Calculated properties

LDA on r²SCAN+rVV10 geometries predicts that a free-standing (101) film of 10 cation layers cut from rutile (P42/mnm) TiO2 (bare) (remark: not checked against measurements; these methods wrongly put other TiO2 phases below rutile) has an energy above the bulk P42/mnm rutile phase of 214.3 meV per cation.